[PET-OMAD-S (machine-learned potential)] 6R-TaS2 (R3m), Cu substituting for Ta (site 1 of 2), 1 in 8 (remark: doubtful: it includes the strain energy of another functional's geometry): energy of substitution = 3.86 eV
[MACE-MPA-0 (machine-learned potential)] ordered Cd0.25Zn0.75Te (P-4m2), Cl at the Te position (next to 2 Cd and 2 Zn), 1 of 16 replaced: energy of substitution = -0.36 eV
[MACE-MPA-0 (machine-learned potential)] Ti3CAsN (P-3m1), O at the N position, 1 of 8 replaced: energy of substitution = -1.46 eV
[rev-vdW-DF2] RhTe6I3 (R-3c), Ni at the Rh position, 1 of 4 replaced: energy of substitution = 1.38 eV
[PBEsol] α-cristobalite silica (P4_12_12), vanadium at the Si position, 1 of 8 replaced: energy of substitution = 2.33 eV
[HSE06] intermetallic ScPtGa (P31m), Ge at the Ga position, 1 of 9 replaced: energy of substitution = -0.10 eV
[PBEsol] GeAsSe, P at the As position in a sheet, 1 of 12 replaced: energy of substitution = 0.05 eV
[PET-OMat-S (machine-learned potential)] AlB2-type tantalum diboride (P6/mmm), Ag at the Ta position, 1 of 24 replaced: energy of substitution = 4.03 eV